Calculated properties

hydroxylated (101) surface of α-cristobalite SiO$_2$, 4.9 OH nm⁻², all single silanols, reaction O-Sn(NMe2)3* + O3 → O-Sn(NMe2)2(NMeCH2-OOOH)* (oxidant's insertion; following O-H* + Sn(NMe2)4 → O-Sn(NMe2)3* + HNMe2; the grafted Sn is bonded to one O of the surface), 1.63 nm² supercell by rev-vdW-DF2//r²SCAN+rVV10 (remark: not checked against measurements; a higher saddle may lie on the way; a lower path may exist; one determinant describes ozone poorly) => transition-state energy (relative to the separated reactants) -0.51 eV, reverse barrier (from an intermediate) 1.80 eV